Calculated properties

## triclinic Rb2TiSe2S (P-1, #2)
derived from the RPA on formation and cohesion (on r2SCAN's orbitals) results
heat of formation per weight by the RPA: 2.058 kJ/g

## tetragonal Ba4P2Te (I-42d, #122)
derived from the RPA on formation and cohesion (on r2SCAN's orbitals) results
heat of formation per weight by the RPA: 1.357 kJ/g

## rhombohedral Li2Sc3AsS4 (R-3m, #166)
derived from the RPA on formation and cohesion (on r2SCAN's orbitals) results
heat of formation per weight by the RPA: 5.001 kJ/g